DFT results

low-density a-InGaZnO₄ model with ρ = 4.75 g·cm⁻³, O atom (bonded to 2 In, 1 Ga and 1 Zn; 2.67 Å from the defect) at an O vacancy holding one H (charge +1; as H on metal; the missing O was bonded to 2 Ga and 1 Zn; nearest metals Zn at 2.0 Å, Ga at 2.5 Å, Ga at 3.3 Å, In at 3.6 Å and In at 3.7 Å) / LAK on r2SCAN geometries (remark: such values missed their lab check; a learned potential made the glass; includes a lasting rearrangement of the glass) / C_Q(¹⁷O): -3.06 MHz
amorphous oxide with a metal composition of In:Ga:Zn = 2:1:1, O atom (bonded to 2 In and 1 Ga; 2.91 Å from the defect) at an O vacancy (charge 0; the missing O was bonded to 1 In, 1 Ga and 1 Zn; nearest metals Ga at 1.5 Å, In at 1.9 Å, Zn at 2.5 Å, Ga at 3.4 Å and Zn at 3.5 Å) / r2SCAN meta-GGA (remark: such values missed their lab check; a learned potential made the glass) / C_Q(¹⁷O): 3.26 MHz / ηQ: 0.42